Within DFT-r2SCAN, monoclinic ordered Si₀.₅Sn₀.₅ (No. 8) is found to have a density of 4.533 g cm⁻³, an average nearest-neighbor distance of 2.493 Å, a lattice parameter along the a axis of 14.04 Å, a b of 4.210 Å, a cell parameter along the c axis of 6.021 Å and a conventional unit cell angle β of 115.0 deg. Within DFT-PBEsol, a sheet of tungsten diselenide is found to have an ionization energy of 5.15 eV. monoclinic VTiO₄ (No. 14) (uniaxial [100] strain of -1.6%) was studied in PET-OMat-S (machine-learned potential), where its energy relative to the unstrained structure equals 1.767 meV per atom and its σ (uniaxial, tension positive) equals -3.345 GPa. Within DFT-PBEsol, orthorhombic ordered AlP₀.₄As₀.₄Sb₀.₂ (No. 44) (remark: without LO-TO splitting) is found to have an ω_max(Γ) of 424 cm⁻¹. Within DFT-PBE, a sheet of copper(II) oxide is found to have an average nearest-neighbor distance of 1.951 Å, a thickness t measured between outermost atomic centres of 0.521 Å, a lattice parameter along the a axis of 3.867 Å and an average Cu-site bond length (4 nearest neighbors) of 1.951 Å. tetragonal Ge₂ZrSnO₆ (No. 107) was studied in SevenNet-0 (machine-learned potential), where its frequency of the lowest Γ-point optical mode (negative values denote imaginary frequencies) equals -261.1 cm⁻¹. trigonal Ga₂NP (No. 156) (-1.2% (0001) biaxial strain) was studied in DFT-PBEsol, where its out-of-plane strain ε⊥ for the (0001) orientation equals 0.565 %. As measured, InP (F-43m) has a band gap of 1.35 eV (300 K). zinc-blende indium(III) phosphide was studied in PBE0, where its calculated E_gap equals 1.90 eV. orthorhombic Ga₂NAs (No. 31) was studied in DFT-r2SCAN, where its formation energy equals -0.33 eV atom⁻¹. Pb5STe4 (I4/mmm) was studied in DFT-PBE, where its lattice parameter along the a axis equals 4.582 Å, its cell parameter along the c axis equals 32.26 Å, its density equals 7.740 g cm⁻³ and its average nearest-neighbor distance equals 3.154 Å. Al2SeS (P-6m2) was studied in PBE+D3(BJ) (remark: without LO-TO splitting), where its ω_max(Γ) equals 483 cm⁻¹. Within DFT (LDA), B20 cobalt monosilicide (No. 198) (-4.5% (001) biaxial strain) is found to have an energy relative to the unstrained structure of 68.40 meV per atom and a half-trace of the in-plane stress tensor (compression negative) of -24.89 GPa.